GGA-PBEsol predicts that Mo₄NbZr [P3̄m1] has a bulk elastic modulus of 220 GPa.